Crystal	Symmetry	Functional	Calculated direct gap E$_{g}$,dir [eV]
Pb2 S3 Sn1	Immm	HSE06 hybrid DFT	0.369